First-principles data

1. (100) SrCuMnAs$_{2}$ surface in I$\bar{4}$m2, 8.1 Å thick: PBEsol work function 3.99 eV
2. BiSb$_{3}$Se$_{2}$Te$_{4}$, germanium-for-antimony substitution (site 2 of 3) in a sheet, site fraction 1/6: LDA work function 5.13 eV
3. (10$\bar{1}$0) CoNi$_{2}$Si$_{6}$ surface in P$\bar{3}$m1, 6.5 Å thick: PBEsol work function 4.87 eV
4. monoclinic CuF2 in P21/c, (001) surface, 4.7 Å film: PBE work function 7.40 eV
5. (110) CsCl-type TiRu surface, 8.7 Å thick: PBE work function 4.55 eV
6. (010) C54-titanium disilicide surface, 10.2 Å thick: PBE work function 4.62 eV; vs lab value: TiSi2 (Fddd): work function 4 eV
7. (0001) iron(III) oxide surface in R$\bar{3}$c, 6.6 Å thick: PBEsol work function 4.15 eV; vs lab value: work function 4.5 eV (α, single crystal, (0001) face, ion-bombarded surface)
8. (110) Ti$_{2}$RuCu surface in P4/mmm, 4.3 Å thick: r2SCAN work function 4.23 eV
9. Sr in Fm-3m, (001) surface, 9.0 Å film: RPBE (remark: doubtful: the k-mesh, or the interpolation on it, may be too coarse) work function 2.40 eV; vs lab value: Sr (Fm-3m): work function 2.75 eV (polycrystal, preferred literature value)
10. 1T-TiSe2 in P-3m1, sheet, 4 layers: PBE+D3(BJ) work function 5.36 eV
11. (010) TiVCo$_{2}$Si$_{2}$ surface in P2$_{1}$/m, 3.6 Å thick: LDA work function 4.80 eV
12. CaSn in Cmcm, (010) surface, 22.6 Å film: PBEsol work function 2.55 eV
13. RuCoAl2 in P4/mmm, (110) surface, 4.1 Å film: PBEsol work function 4.80 eV
14. NbW$_{3}$S$_{5}$Se$_{3}$ in Cm, 2D sheet, 1L: r2SCAN (remark: doubtful) work function 5.61 eV
15. CoMoS2Se2 in Cm, sheet, 2 layers: r2SCAN+rVV10 work function 4.97 eV
16. HfWC in P3m1, (11-20) surface, 7.7 Å film: PBE work function 3.50 eV